With DFT (r2SCAN), we obtain for an O atom (bonded to 2 In, 1 Ga and 1 Zn; to 2 In and 2 Zn without the defect; 2.67 Å from the defect) at interstitial H (charge -1; as H on metal; nearest metals In at 1.9 Å, Zn at 1.9 Å, Zn at 2.5 Å, In at 3.2 Å and In at 3.3 Å) in amorphous InGaZnO4 quenched at 3 K/ps (remark: such values missed their lab check; a learned potential made the glass; usually not the lowest form at this charge; includes a lasting rearrangement of the glass; the sign means little, as η is near 1) a quadrupole coupling C_Q of ¹⁷O of -1.17 MHz and a field-gradient asymmetry η of 0.95.

Calculations on an O atom (neighbours In at 2.06 Å (which has 5 O), In at 2.08 Å (4 O), In at 2.11 Å (5 O); 2.64 Å from the defect) at interstitial H (charge -1; as H on metal; nearest metals In at 1.9 Å, In at 2.2 Å, In at 2.6 Å, In at 3.2 Å and In at 3.3 Å) in amorphous mixed oxide of indium, gallium and zinc in the atomic proportions 10:1:1 with HSE06 on r2SCAN geometries (remark: such values missed their lab check; a learned potential made the glass; usually not the lowest form at this charge) yield a quadrupole coupling C_Q of ¹⁷O of 5.80 MHz and a field-gradient asymmetry η of 0.71.

With r2SCAN with semicore states, we obtain for an O atom (bonded to 2 Ga and 1 Zn at 1.84 to 2.03 Å) in amorphous Ga-Zn oxide (Ga:Zn = 2:1) (defect-free, quenched sample 1) (remark: such values missed their lab check; a learned potential made the glass) a quadrupole coupling C_Q of ¹⁷O of 5.45 MHz.

With DFT (r2SCAN), we obtain for an O atom (bonded to 1 In and 2 Zn; 2.82 Å from the defect) at an O vacancy holding two H (charge 0; as two H on metals; the missing O was bonded to 2 In and 1 Zn; nearest metals Zn at 1.9 Å, In at 2.0 Å, In at 2.1 Å, In at 3.1 Å and In at 3.4 Å) in amorphous oxide of In and Zn in the atomic ratio 1:1 (remark: such values missed their lab check; a learned potential made the glass; includes a lasting rearrangement of the glass) a quadrupole coupling C_Q of ¹⁷O of 3.85 MHz and a field-gradient asymmetry η of 0.06.

Calculations on an O atom (bonded to 3 In at 2.02 to 2.23 Å) in amorphous mixed oxide of indium, gallium and zinc in the atomic proportions 3:1:2 (pristine, quenched model 6) with r2SCAN with semicore states (remark: such values missed their lab check; a learned potential made the glass) yield a quadrupole coupling C_Q of ¹⁷O of 4.23 MHz.

With LAK on r2SCAN geometries, we obtain for an O atom (bonded to 2 In and 1 Ga; 3.22 Å from the defect) at an O vacancy holding one H (charge -1; as H on metal; the missing O was bonded to 1 In and 2 Ga; nearest metals In at 1.6 Å, Ga at 1.7 Å, Ga at 2.0 Å, Zn at 3.4 Å and In at 3.8 Å) in amorphous mixed oxide of indium, gallium and zinc in the atomic proportions 1:2:1 (remark: such values missed their lab check; a learned potential made the glass; metals trap two of the electrons, and in HSE06 such forms are almost never as stable as charge +1; the sign means little, as η is near 1) a quadrupole coupling C_Q of ¹⁷O of 4.10 MHz.

Calculations on an O atom (bonded to 3 In; 3.72 Å from the defect) at an O vacancy (charge +2; the missing O was bonded to 2 In and 1 Ga; nearest metals In at 2.3 Å, Ga at 2.4 Å, In at 2.4 Å, In at 2.7 Å and Ga at 3.5 Å) in amorphous mixed oxide of indium, gallium and zinc in the atomic proportions 2:1:1 with LAK on r2SCAN geometries (remark: such values missed their lab check; a learned potential made the glass; includes a lasting rearrangement of the glass) yield a quadrupole coupling C_Q of ¹⁷O of 3.43 MHz.

With LAK on r2SCAN geometries, we obtain for an O atom (bonded to 4 In; 3.84 Å from the defect) at interstitial H (charge -1; as a hydroxyl; nearest metals Zn at 2.4 Å, In at 2.6 Å, In at 2.6 Å, In at 3.0 Å and In at 3.0 Å) in amorphous In-Ga-Zn oxide (In:Ga:Zn = 4:2:3) (remark: such values missed their lab check; a learned potential made the glass; it may ionize in a larger cell; metals trap two of the electrons, and in HSE06 such forms are almost never as stable as charge +1; includes a lasting rearrangement of the glass) a quadrupole coupling C_Q of ¹⁷O of 2.45 MHz.

Calculations on an O atom (bonded to 2 In, 1 Ga and 1 Zn; to 2 In and 1 Ga without the defect; 3.56 Å from the defect) at an O vacancy (charge 0; the missing O was bonded to 1 In, 1 Ga and 2 Zn; nearest metals Zn at 1.6 Å, Zn at 1.7 Å, In at 2.1 Å, Ga at 2.9 Å and Ga at 3.7 Å) in amorphous mixed oxide of indium, gallium and zinc in the atomic proportions 1:1:2 with DFT (r2SCAN) (remark: such values missed their lab check; a learned potential made the glass; includes a lasting rearrangement of the glass) yield a quadrupole coupling C_Q of ¹⁷O of 4.02 MHz and a field-gradient asymmetry η of 0.50.

Calculations on an O atom (bonded to 1 Ga and 3 Zn; 2.96 Å from the defect) at an O vacancy holding one H (charge -1; as H on metal; the missing O was bonded to 2 Ga and 2 Zn; nearest metals Ga at 1.3 Å, Zn at 1.8 Å, Zn at 2.1 Å, Zn at 3.2 Å and Zn at 3.4 Å) in amorphous oxide of Ga and Zn in the atomic ratio 1:1 with HSE06 on r2SCAN geometries (remark: such values missed their lab check; a learned potential made the glass; metals trap two of the electrons, and in HSE06 such forms are almost never as stable as charge +1) yield a quadrupole coupling C_Q of ¹⁷O of 2.81 MHz.

With LAK on r2SCAN geometries, we obtain for an O atom (bonded to 3 In; 3.07 Å from the defect) at an O vacancy (charge 0; the missing O was bonded to 2 In, 1 Ga and 1 Zn; nearest metals Zn at 1.7 Å, Ga at 1.7 Å, In at 2.6 Å, In at 3.0 Å and In at 3.7 Å) in amorphous mixed oxide of indium, gallium and zinc in the atomic proportions 3:2:1 (remark: such values missed their lab check; a learned potential made the glass) a quadrupole coupling C_Q of ¹⁷O of 4.68 MHz.

Calculations on an O atom (bonded to 2 In and 2 Zn at 1.98 to 2.18 Å) in amorphous mixed oxide of indium, gallium and zinc in the atomic proportions 2:2:1 (pristine, quenched model 8) with LAK on r2SCAN geometries (remark: such values missed their lab check; a learned potential made the glass) yield a quadrupole coupling C_Q of ¹⁷O of 2.86 MHz.

With HSE06 on r2SCAN geometries, we obtain for an O atom (bonded to 4 Ga; 1.89 Å from the defect) at interstitial H (charge +1; as a hydroxyl; nearest metals Ga at 2.3 Å, Ga at 2.4 Å, Ga at 2.5 Å, Ga at 2.7 Å and Ga at 3.1 Å) in amorphous form of Ga2O3 (remark: such values missed their lab check; a learned potential made the glass) a quadrupole coupling C_Q of ¹⁷O of 2.86 MHz.

Calculations on an O atom (bonded to 1 Ga and 3 Zn; 3.27 Å from the defect) at an O vacancy holding one H (charge +1; as H on metal; the missing O was bonded to 4 Zn; nearest metals Zn at 1.8 Å, Zn at 2.0 Å, Zn at 2.5 Å, Zn at 3.0 Å and Ga at 3.0 Å) in amorphous oxide of Ga and Zn in the atomic ratio 1:2 with HSE06 on r2SCAN geometries (remark: such values missed their lab check; a learned potential made the glass) yield a quadrupole coupling C_Q of ¹⁷O of 3.04 MHz.

Calculations on an O atom (bonded to 1 In and 3 Zn; 3.61 Å from the defect) at interstitial H (charge -1; as a hydroxyl; nearest metals Zn at 2.5 Å, Zn at 2.6 Å, In at 2.6 Å, In at 2.6 Å and In at 2.8 Å) in amorphous oxide of In and Zn in the atomic ratio 2:1 with DFT (r2SCAN) (remark: such values missed their lab check; a learned potential made the glass; it may ionize in a larger cell; metals trap two of the electrons, and in HSE06 such forms are almost never as stable as charge +1; includes a lasting rearrangement of the glass; the sign means little, as η is near 1) yield a quadrupole coupling C_Q of ¹⁷O of 1.73 MHz and a field-gradient asymmetry η of 0.96.

With DFT (r2SCAN), we obtain for an O atom (bonded to 3 In and 1 Zn; 3.10 Å from the defect) at interstitial H (charge -1; as H on metal; nearest metals Zn at 1.6 Å, In at 1.9 Å, In at 2.9 Å, Zn at 3.1 Å and In at 3.5 Å) in amorphous oxide of In and Zn in the atomic ratio 5:1 (remark: such values missed their lab check; a learned potential made the glass; usually not the lowest form at this charge) a quadrupole coupling C_Q of ¹⁷O of 1.31 MHz and a field-gradient asymmetry η of 0.82.

Calculations on an O atom (bonded to 2 In, 1 Ga and 1 Zn; to 1 In, 1 Ga and 1 Zn without the defect; 3.42 Å from the defect) at an O vacancy holding one H (charge -1; as H on metal; the missing O was bonded to 1 In, 2 Ga and 1 Zn; nearest metals Zn at 1.5 Å, Ga at 1.8 Å, Ga at 2.1 Å, Zn at 2.6 Å and In at 3.6 Å) in amorphous mixed oxide of indium, gallium and zinc in the atomic proportions 2:3:1 with HSE06 on r2SCAN geometries (remark: such values missed their lab check; a learned potential made the glass; metals trap two of the electrons, and in HSE06 such forms are almost never as stable as charge +1) yield a quadrupole coupling C_Q of ¹⁷O of 3.67 MHz.

With LAK on r2SCAN geometries, we obtain for an O atom (bonded to 3 In and 1 Zn; 3.03 Å from the defect) at an O vacancy holding one H (charge +1; as H on metal; the missing O was bonded to 2 In and 2 Zn; nearest metals Zn at 2.0 Å, In at 2.1 Å, In at 2.4 Å, Zn at 2.6 Å and Zn at 3.1 Å) in amorphous mixed oxide of indium, gallium and zinc in the atomic proportions 3:1:1 (remark: such values missed their lab check; a learned potential made the glass) a quadrupole coupling C_Q of ¹⁷O of 2.99 MHz.

With LAK on r2SCAN geometries, we obtain for an O atom (bonded to 1 In, 1 Ga and 2 Zn; 2.63 Å from the defect) at an O vacancy (charge 0; the missing O was bonded to 1 Ga and 3 Zn; nearest metals Zn at 1.5 Å, Ga at 1.5 Å, Zn at 2.0 Å, Zn at 2.3 Å and Zn at 3.4 Å) in amorphous mixed oxide of indium, gallium and zinc in the atomic proportions 1:3:6 (remark: such values missed their lab check; a learned potential made the glass) a quadrupole coupling C_Q of ¹⁷O of -2.69 MHz.

Calculations on an O atom (bonded to 3 Ga; 3.09 Å from the defect) at interstitial H (charge +1; as a hydroxyl; nearest metals Ga at 2.3 Å, Zn at 2.4 Å, Ga at 3.3 Å, Zn at 3.3 Å and Zn at 3.4 Å) in amorphous mixed oxide of indium, gallium and zinc in the atomic proportions 1:3:2 with DFT (r2SCAN) (remark: such values missed their lab check; a learned potential made the glass) yield a quadrupole coupling C_Q of ¹⁷O of 5.73 MHz and a field-gradient asymmetry η of 0.53.

With HSE06 on r2SCAN geometries, we obtain for an O atom (bonded to 1 In, 1 Ga and 2 Zn; 2.69 Å from the defect) at interstitial H (charge -1; as a hydroxyl; nearest metals Zn at 2.4 Å, In at 2.6 Å, In at 2.7 Å, In at 2.7 Å and In at 2.8 Å) in amorphous In-Ga-Zn oxide (In:Ga:Zn = 5:1:3) (remark: such values missed their lab check; a learned potential made the glass; it may ionize in a larger cell; metals trap two of the electrons, and in HSE06 such forms are almost never as stable as charge +1) a quadrupole coupling C_Q of ¹⁷O of 2.23 MHz.